[DFT (LDA)] Li5NBr2 (Immm, #71): lowest optical phonon at the zone centre (negative if imaginary) = 85.07 cm⁻¹, mean electronic relative permittivity = 3.889, long-wavelength refractive index (mean over directions) = 1.972